## monoclinic HfO2 [#14], carbon–fluorine complex (C_O–F_O), charge +2, spin 1/2, on the O site with 3 Hf at a mean 2.08 Å and the O site with 3 Hf at a mean 2.08 Å, about C1 symmetry, nucleus: O with 3 Hf at 2.05 to 2.13 Å, 2.77 Å from the atom with the most spin
r²SCAN on HSE06 geometries results
remark: the sign means little, as η is near 1
oxygen-17 quadrupole coupling constant (QCC): 0.58 MHz

## HfZrO4 [#7], silicon dopant on a hafnium site (Si_Hf), polar orthorhombic phase, Hf and Zr in alternate (001) planes, charge -1, spin 1/2, about C1 symmetry, nucleus: O with 1 Si at 1.67 Å, 1 Hf at 2.17 Å and 1 Zr at 2.24 Å, 1.67 Å from the atom with the most spin
PBEsol on HSE06 geometries results
remark: the sign means little, as η is near 1
oxygen-17 quadrupole coupling constant (QCC): -2.94 MHz